DFT results

r2SCAN+rVV10 run on C30H30O6S2 (C2, #5) finished: field gradient Vzz (S) = -19.2 ×10²¹ V/m², field gradient's asymmetry (S) = 0.20, quadrupole coupling size (S) = 32.2 MHz, highest NQR line (S) = 16.2 MHz
r²SCAN run on YCuPO (P4/nmm, #129) finished: field gradient Vzz (Y) = 6.90 ×10²¹ V/m², field gradient's asymmetry (Y) = 0.00, field gradient Vzz (Cu) = 0.93 ×10²¹ V/m², field gradient's asymmetry (Cu) = 0.00, quadrupole coupling size (Cu) = 4.93 MHz, highest NQR line (Cu) = 2.46 MHz
r²SCAN run on W9CoAl3C3 (P63/mmc, #194) finished: field gradient Vzz (Co) = -4.79 ×10²¹ V/m², field gradient's asymmetry (Co) = 0.00, quadrupole coupling size (Co) = 48.6 MHz, highest NQR line (Co) = 10.4 MHz, field gradient Vzz (Al) = 0.05 ×10²¹ V/m², field gradient's asymmetry (Al) = 0.91
r²SCAN run on BaNiSi (Pnma) finished: field gradient Vzz (Ba) = -8.60 ×10²¹ V/m², field gradient's asymmetry (Ba) = 0.89, quadrupole coupling size (Ba) = 49.1 MHz, highest NQR line (Ba) = 27.6 MHz, field gradient Vzz (Ni) = -3.16 ×10²¹ V/m², field gradient's asymmetry (Ni) = 0.50
r²SCAN run on Sr2PtO4 (I41/acd, #142) finished: field gradient Vzz (Sr) = 7.44 ×10²¹ V/m², field gradient's asymmetry (Sr) = 0.76, quadrupole coupling size (Sr) = 54.8 MHz, highest NQR line (Sr) = 8.69 MHz
r²SCAN run on Sr6Zn5Al (Cmmm, #65) finished: field gradient Vzz (Al) = -0.26 ×10²¹ V/m², field gradient's asymmetry (Al) = 0.73, quadrupole coupling size (Al) = 0.911 MHz, highest NQR line (Al) = 0.252 MHz
r²SCAN run on Sc4Co4Ge7 (I4/mmm, #139) finished: field gradient Vzz (Co) = 1.97 ×10²¹ V/m², field gradient's asymmetry (Co) = 0.60, quadrupole coupling size (Co) = 20.0 MHz, highest NQR line (Co) = 4.12 MHz
r²SCAN run on Ba3Mg2Sn9 (Immm) finished: field gradient Vzz (Mg) = -0.39 ×10²¹ V/m², field gradient's asymmetry (Mg) = 0.70, quadrupole coupling size (Mg) = 1.88 MHz, highest NQR line (Mg) = 0.521 MHz
r2SCAN+rVV10 run on AlTa2Te4 (P21/c) finished: field gradient Vzz (Al) = -4.34 ×10²¹ V/m², field gradient's asymmetry (Al) = 0.61, quadrupole coupling size (Al) = 15.4 MHz, highest NQR line (Al) = 4.34 MHz
r²SCAN run on Ba3MgPa2O9 (P-3m1) finished: field gradient Vzz (Mg) = 0.02 ×10²¹ V/m², field gradient's asymmetry (Mg) = 0.00, quadrupole coupling size (Mg) = 0.096 MHz, highest NQR line (Mg) = 0.029 MHz, field gradient Vzz (Pa) = -3.46 ×10²¹ V/m², field gradient's asymmetry (Pa) = 0.00
r²SCAN run on EuCrPoO6 (P-31c, #163) finished: field gradient Vzz (Cr) = 0.79 ×10²¹ V/m², field gradient's asymmetry (Cr) = 0.19, quadrupole coupling size (Cr) = 2.86 MHz, highest NQR line (Cr) = 1.44 MHz, field gradient Vzz (Po) = 11.2 ×10²¹ V/m², field gradient's asymmetry (Po) = 0.67
r²SCAN run on Rb2TlNpO6 (I4/mmm) finished: field gradient Vzz (Np) = -31.3 ×10²¹ V/m², field gradient's asymmetry (Np) = 0.00
r²SCAN run on TaMoSi (P-62m) finished: field gradient Vzz (Ta) = 18.6 ×10²¹ V/m², field gradient's asymmetry (Ta) = 0.39, quadrupole coupling size (Ta) = 1425 MHz, highest NQR line (Ta) = 300 MHz, field gradient Vzz (Mo) = 4.23 ×10²¹ V/m², field gradient's asymmetry (Mo) = 0.80
r²SCAN run on Sc8GaAl2 (Immm, #71) finished: field gradient Vzz (Ga) = 1.56 ×10²¹ V/m², field gradient's asymmetry (Ga) = 0.91, quadrupole coupling size (Ga) = 6.46 MHz, highest NQR line (Ga) = 3.65 MHz, field gradient Vzz (Al) = 1.65 ×10²¹ V/m², field gradient's asymmetry (Al) = 0.71
r2SCAN+rVV10 run on CsAu2SbSe4 (I222, #23) finished: field gradient Vzz (Cs) = 4.07 ×10²¹ V/m², field gradient's asymmetry (Cs) = 0.30, quadrupole coupling size (Cs) = 0.337 MHz, highest NQR line (Cs) = 0.072 MHz, field gradient Vzz (Sb) = 2.29 ×10²¹ V/m², field gradient's asymmetry (Sb) = 0.31
r²SCAN run on ZrZnGe2 (P4/nmm, #129) finished: field gradient Vzz (Zr) = 1.30 ×10²¹ V/m², field gradient's asymmetry (Zr) = 0.00, quadrupole coupling size (Zr) = 5.55 MHz, highest NQR line (Zr) = 1.67 MHz, field gradient Vzz (Zn) = -0.26 ×10²¹ V/m², field gradient's asymmetry (Zn) = 0.00
r²SCAN run on TlAg2CaF8 (P2/m, #10) finished: field gradient Vzz (Tl) = -15.1 ×10²¹ V/m², field gradient's asymmetry (Tl) = 0.99, field gradient Vzz (Ag) = 10.1 ×10²¹ V/m², field gradient's asymmetry (Ag) = 0.66, field gradient Vzz (Ca) = -1.14 ×10²¹ V/m², field gradient's asymmetry (Ca) = 0.55
r²SCAN run on Sc8NSe3S3 (R-3m, #166) finished: field gradient Vzz (S) = 1.42 ×10²¹ V/m², field gradient's asymmetry (S) = 0.48, quadrupole coupling size (S) = 2.38 MHz, highest NQR line (S) = 1.23 MHz
r2SCAN+rVV10 run on AgAuSe (Cc, #9) finished: field gradient Vzz (Ag) = -11.0 ×10²¹ V/m², field gradient's asymmetry (Ag) = 0.56, field gradient Vzz (Se) = -11.8 ×10²¹ V/m², field gradient's asymmetry (Se) = 0.29
r2SCAN+rVV10 run on K6YbBr8 (Fm-3m, #225) finished: field gradient Vzz (K) = 0.72 ×10²¹ V/m², field gradient's asymmetry (K) = 0.61, quadrupole coupling size (K) = 1.05 MHz, highest NQR line (K) = 0.555 MHz, field gradient Vzz (Yb) = 0.00 ×10²¹ V/m²
r2SCAN+rVV10 run on KNaThCl6 (P-31c) finished: field gradient Vzz (Cl) = 2.66 ×10²¹ V/m², field gradient's asymmetry (Cl) = 0.72, quadrupole coupling size (Cl) = 5.25 MHz, highest NQR line (Cl) = 2.84 MHz
r²SCAN run on La6Ga2C (P21/c, #14) finished: field gradient Vzz (Ga) = -4.85 ×10²¹ V/m², field gradient's asymmetry (Ga) = 0.47, quadrupole coupling size (Ga) = 20.0 MHz, highest NQR line (Ga) = 10.4 MHz, field gradient Vzz (C) = 0.27 ×10²¹ V/m², field gradient's asymmetry (C) = 0.97
r²SCAN run on CaSnGe (P3m1, #156) finished: field gradient Vzz (Ge) = -2.87 ×10²¹ V/m², field gradient's asymmetry (Ge) = 0.00, quadrupole coupling size (Ge) = 13.6 MHz, highest NQR line (Ge) = 2.26 MHz
r²SCAN run on Ca2Fe2Co3C4 (Fmmm, #69) finished: field gradient Vzz (C) = 1.19 ×10²¹ V/m², field gradient's asymmetry (C) = 0.48